DFT results

r²SCAN gives S substituting for O in SrRuOsO6 in P312 (16.7% S) (remark: doubtful) a net spin moment of the cell of 0.000 μB and a largest spin moment on one atom of 1.387 μB.
r2SCAN+rVV10 gives Mn substituting for Cd (site 3 of 5) in Cd5Hg2S6Se in Imm2 (1 in 10) a net spin moment of the cell of 5 μB and a largest spin moment on one atom of 4.354 μB.
GGA-PBEsol gives a neutral Ti monovacancy (V$_\text{Ti}$) in tetragonal Ti$_2$WCo in P4/mmm (supercell of 32 atoms) (remark: doubtful) a net spin moment of the cell of 0.388 μB.
HSE predicts that a neutral V-on-Ni antisite in Na2NiVF7 in Imma (44-atom cell) (remark: not the ground state; doubtful: two programs disagree under PBEsol) has a net spin moment of the cell of 17 μB.